DFT results

Crystal; Symmetry; System; Functional; Remark; Result
aqueous protolysis reaction [Co(C2H3N3)(H2O)5]³⁺ ⇄ [Co(C2H3N3)(OH)(H2O)4]²⁺ + H⁺; -; ligand, in any protonation state: 1,2,4-triazole; r2SCAN-D4/SMD//B3LYP-D4 with no outer waters and a literature proton hydration energy; "the same calculation in ωB97M-V/SMD missed its lab check; the method's mean absolute error on like measurements is 4.0 log units"; pK_a at 25 °C -5.5
low-density amorphous InGaZnO4 (5.53 g/cm³); -; "O atom (bonded to 1 In, 1 Ga and 1 Zn; 3.86 Å from the defect) at interstitial H (charge -1; as H on metal; nearest metals Zn at 1.7 Å, In at 1.9 Å, Zn at 3.0 Å, Ga at 3.3 Å and Ga at 3.5 Å)"; r²SCAN; "not checked against measurements; a learned potential made the glass; usually not the lowest form at this charge; without the cell's charged background, about 0.2 eV higher per unit of positive charge; with the core hole its sign may differ"; "initial-state O 1s core-level binding energy shift relative to the O average in the defect-free film -0.32 eV; O 1s binding energy shift in the initial-state approximation, relative to the same atom without the defect -0.08 eV"
the aqueous equilibrium [Ru(H2O)6]³⁺ + CO3²⁻ ⇌ [Ru(HCO3)(OH)(H2O)4]⁺ + H2O; -; ligand, in any protonation state: carbonate; ωB97M-V/SMD//B3LYP-D4 with no outer waters; "this method missed its lab check; the method's mean absolute error on like measurements is 8.1 log units"; "log10 K_assoc at T = 25 °C 34.6; standard reaction free energy ΔG° at 25 °C -197.4 kJ mol⁻¹"
molybdenite (molybdenum disulphide); P6_3/mmc, #194; arsenic-on-molybdenum substitution; HSE; this method missed its lab check; "(0/-) CTL above the VBM 0.30 eV; (0/-) CTL below the CBM 1.14 eV"
HfO2 in the tetragonal P42/nmc phase with 6.25% silicon substitution on the cation sublattice; -; lattice-matched to the polar phase's (001) plane under 0% biaxial strain, own minimum-energy orientation, cation disorder from a single Hf30Si2O64 SQS; r²SCAN; "not checked against measurements; the tetragonal cell is distorted, and is tetragonal only on average"; "minimum pseudocubic lattice parameter 4.997 angstrom; second-longest pseudocubic lattice parameter 5.048 angstrom; maximum pseudocubic lattice parameter 5.298 angstrom"
amorphous In-Ga oxide (In:Ga = 1:5); -; O atom (bonded to 3 Ga at 1.83 to 1.99 Å), defect-free, quenched sample 2; HSE06 on r2SCAN geometries; "such values missed their lab check; a learned potential made the glass"; ¹⁷O quadrupole coupling constant (C_Q) 4.67 MHz
Al segregated to the coincidence interface between Cu(111) and Ti(0001); -; lowest-energy site, 1 solute per 0.66 nm², 4:3 coincidence of surface cells, 30° rotation, Ti strained -0.6% and -0.6%; r²SCAN; an idealized interface, with no sites tried inside the Ti; "nearest Cu neighbor distance of the Al solute 2.43 angstrom; nearest Ti neighbor distance of the Al solute 2.82 angstrom; m_Hirshfeld of the Al solute 0.00 μ_B; Voronoi volume V_V of solute Al 12.5 Å^3"
gas-phase negative ion formation via e⁻ + BOF → BO + F⁻; -; -; CCSD(T)//ωB97X-D3(BJ); not checked against measurements; minimum energy thermochemically required for the reaction at 0 K 3.50 eV
phosphosilicate glass with one P to eight Si (modelled as Si32P4O74); -; reaction P-O + HCl → P-Cl + H-O of one molecule with one P-O bond, at one 1.56 Å bond picked as typical, with the attacked P bonded to 4 O, and the leaving O to 1 P and 1 Si at an angle of 144° to the bond; PBE0-D3(BJ) on r2SCAN+rVV10 geometries; "the glass is a bond-switching model; the highest of 2 saddles; a higher saddle may lie on the way"; calculated E_g(Γ) at the transition state 7.04 eV
Be-doped, O-deficient tetragonal HfO2 (P42/nmc) with Be on 3.12% of cation sites and compensating vacancies on 1.56% of O sites; -; lattice-matched to the polar phase's (111) plane under 0% biaxial strain, own minimum-energy orientation, cation disorder from a single Hf31BeO63 SQS; r2SCAN+rVV10; "not checked against measurements; the tetragonal cell is distorted, and is tetragonal only on average"; "minimum pseudocubic lattice parameter 5.055 angstrom; second-longest pseudocubic lattice parameter 5.068 angstrom; maximum pseudocubic lattice parameter 5.173 angstrom"
bare NiAl(110); -; O atom (bonded to C and Si) of intact adsorbed Si(OEt)4, coverage 1.08 per nm²; r2SCAN on r2SCAN+rVV10 geometries; partly dissociated, with a bond stretched by over 18%; Bader atomic charge q(O) in the electronic ground state -1.38 e
4H-SiC; P63mc; F on C's site next to interstitial F, 4H polytype, charge +1, spin 1/2, on the quasi-cubic site of C, about C1 symmetry, nucleus: Si with 1 F at 1.82 Å and 3 C at 1.83 to 1.86 Å, with the most spin; DD-PBE0 on HSE06 geometries; probably depends on the cell's size; integrated spin magnetization in the atom's Voronoi volume 0.124 electrons
aluminum nitride; P6_3mc, #186; inversion boundary (IDB* model) with (10-10) boundary plane, 2×10²⁰ e⁻/cm³ in the conduction band; r²SCAN; not checked against measurements; planar fault energy 243 mJ/m²
amorphous indium zinc oxide with an atomic In:Zn ratio of 1:1; -; "O atom (bonded to 1 In and 3 Zn; 3.67 Å from the defect) at interstitial H (charge -1; as H on metal; nearest metals Zn at 1.7 Å, Zn at 1.8 Å, In at 2.2 Å, Zn at 3.3 Å and Zn at 3.3 Å)"; r²SCAN; "such values missed their lab check; a learned potential made the glass; usually not the lowest form at this charge; includes a lasting rearrangement of the glass"; "¹⁷O quadrupole coupling constant (C_Q) -2.18 MHz; quadrupolar asymmetry parameter η_Q 0.74"
ScNiSn; P-62m; r2SCAN structure; HSE06 + Boltzmann transport with a constant relaxation time; "the same calculation in r2SCAN missed its lab check on Hall coefficients for a constant mean free path; so anisotropic that a polycrystal's value can lie far from the mean"; "ordinary low-field Hall coefficient R_H for B ∥ a at 295 K (negative for electrons) 2.29 ×10⁻¹⁰ m³/C; low-field ordinary Hall coefficient R_H at 295 K for B ∥ c 6.21 ×10⁻¹⁰ m³/C; directional mean of the ordinary Hall coefficient for ω_cτ ≪ 1 at 295 K (R_H < 0 for electrons) 3.60 ×10⁻¹⁰ m³/C"
polar orthorhombic (space group No. 29) Hf0.5Zr0.5O2 with Al on 6.25% of cation sites, compensating V_O on 1.56% and uncompensated V_O on 3.12% of O sites; -; stress-free, one Hf15Zr15Al2O61 SQS, most favourable unconstrained ferroelectric reversal path identified in a cell of 32 f.u.; r2SCAN+rVV10; "not checked against measurements; the saddle is unconfirmed; a path that begins at a vacancy wasn't tried"; activation barrier for ferroelectric switching 67.8 meV per formula unit